Calculated properties

When Bi2NaO6Sb in R3, rhombohedral is calculated with r²SCAN shifted to the HSE06 gap with spin–orbit coupling, the refractive index at long wavelengths is 2.24, the electronic permittivity is 5.01, the refractive index at 589 nm is 2.34, the birefringence at long wavelengths is 0.062, the birefringence at 589 nm is 0.082 and the Abbe number is 15.
When CuNi in C2/m, monoclinic is calculated with r²SCAN, the net magnetic moment is 0.0 μB per atom.
We ran r²SCAN on Na3OsO5 in P3121 and found that its shear modulus is 24.3 GPa, its Young's modulus is 62.7 GPa, its Poisson ratio is 0.29, its density is 4.80 g/cm³, its hydrostatic bulk modulus is 50.2 GPa and its universal anisotropy index is 0.06.
We ran r²SCAN on Mg8PdSn2 in Immm and found that its permittivity at 633 nm (ε1) is -12 and its permittivity at 633 nm (ε2) is 40.
When the 99Ru Mössbauer spectrum of LiRuCl6 in C2/m is calculated with r²SCAN+rVV10, the isomer shift against Ru metal (Ru) is -0.17 mm/s, the quadrupole coupling (Ru) is -0.21 mm/s, the field gradient Vzz (Ru) is -2.68 ×10²¹ V/m² and the field gradient's asymmetry (Ru) is 0.41.
We ran r²SCAN on CuGaPt14 in Amm2, orthorhombic and found that its nearest neighbours (Pt–Ga) is 2.68 Å, its nearest neighbours (Pt–Cu) is 2.69 Å and its nearest neighbours (Pt–Pt) is 2.73 Å.
When IrScZnZr in F-43m, cubic is calculated with r²SCAN, the plasma frequency is 2.83 eV, the rms Fermi velocity is 3.73 ×10⁵ m/s and the resistivity times mean free path is 24.5 ×10⁻¹⁶ Ω m².
We ran r²SCAN on InPt2Rh in P4/mmm, tetragonal and found that its states at the Fermi level per eV per atom of its element (Pt 5d) is 0.69, its states at the Fermi level per eV per atom of its element (Rh 4d) is 1.28, its states at the Fermi level per eV per atom of its element (In 5s) is 0.18 and its states at the Fermi level per eV per atom of its element (In 5p) is 0.12.
We ran r²SCAN on Pd3TiZr2 in Cmmm, orthorhombic and found that its interband ε2 (3 eV) is 11 and its interband ε2 (5 eV) is 10.
We ran r²SCAN+U on NbO8Sr4V in Cmmm, orthorhombic and found that its volume is 14 Å³ per atom.
We ran r²SCAN+rVV10 on AgAlCl5 in C2/c, monoclinic and found that its energy above hull is 32 meV/atom, its cohesive energy is 3.20 eV/atom and its density is 2.79 g/cm³.
When BiPdTb in F-43m, cubic is calculated with r²SCAN+rVV10, the formation energy is -1.1 eV per atom.
When C22H18N2O4 in P-1, triclinic is calculated with r²SCAN with spin–orbit coupling, the r2SCAN gap with the coupling is 2.76 eV.
We ran r²SCAN on SrEr2S4 in Pnma and found that its electron mass (along b) is 0.30 m_e, its electron mass (along c) is 0.66 m_e and its electron mass (along a) is 1.0 m_e.
We ran r²SCAN+U on Ba4MnO8Ta in Cmmm, orthorhombic and found that its hole mass (along a) is 0.51 m_e and its hole mass (along c) is 0.51 m_e.
We ran r²SCAN shifted to the HSE06 gap on EuO6RaZr2 in P4/mmm, tetragonal and found that its refractive index at 589 nm (across c) is 2.15 and its refractive index at 589 nm (along c) is 2.13.
When As2O4Sn in P21/c, monoclinic is calculated with r²SCAN, the mean Bader charge (Sn) is 1.46 e, the mean Bader charge (As) is 1.78 e and the mean Bader charge (O) is -1.25 e.
When C10H8Cl2HgN2S2 in C2/c, monoclinic is calculated with r²SCAN+rVV10, the electrons per atom (filled shells, N 2p) is 3.6, the band centre from the valence band top (filled shells, N 2p) is -3.96 eV, the electrons per atom (filled shells, H 1s) is 0.7, the band centre from the valence band top (filled shells, H 1s) is -5.71 eV, the electrons per atom (filled shells, Hg 5d) is 9.9 and the band centre from the valence band top (filled shells, Hg 5d) is -5.15 eV.
We ran r²SCAN+rVV10 on BiCaHf in P4/nmm, tetragonal and found that its elastic constant (C11) is 111 GPa, its elastic constant (C12) is 64.1 GPa, its elastic constant (C13) is 27.9 GPa, its elastic constant (C33) is 110 GPa, its elastic constant (C44) is 32.9 GPa and its elastic constant (C66) is 61.0 GPa.
We ran r²SCAN+rVV10 on SSeZr in P21/m, monoclinic and found that its electron mass (at 9° from the normal to the bc plane) is 0.50 m_e, its electron mass (along b) is 0.64 m_e and its electron mass (at 9° from c) is 2.0 m_e.
When ScSe3U in Cmcm, orthorhombic is calculated with r²SCAN, the electrons per atom (filled shells, Sc 3d) is 1.7, the electrons per atom (filled shells, U 6d) is 2.1, the electrons per atom (filled shells, U 5f) is 3.1, the band centre from the Fermi level (filled shells, U 5f) is -0.64 eV, the electrons per atom (filled shells, Se 4p) is 4.6 and the band centre from the Fermi level (filled shells, Se 4p) is -3.60 eV.
We ran r²SCAN+rVV10 shifted to the HSE06 gap on C16H21N3 in Cc, monoclinic and found that its refractive index at 589 nm (at 8° from c) is 1.68, its refractive index at 589 nm (along b) is 1.69 and its refractive index at 589 nm (nearly perpendicular to the bc plane) is 1.78.
We ran r²SCAN+rVV10 on Cl2CsK2ORb in I4mm, tetragonal and found that its hole mass (in the ab plane) is 1.2 m_e.
When Zr3Se in Pnma is calculated with r²SCAN, the states at the Fermi level is 0.61 per eV per atom.